HfTa3Pt8 (space group Immm) by MACE-MPA-0 (machine-learned potential) (remark: doubtful: the cell and its end members may not have kept one structure) => E_mix (ref. HfPt2 and TaPt2, both I4/mmm) -2.738 meV atom⁻¹